formula; system; method; remark; ω_max(Γ) [cm⁻¹]
CsCl-type AlRh; uniaxially strained by -1% along [110]; r2SCAN meta-GGA; without LO-TO splitting; 301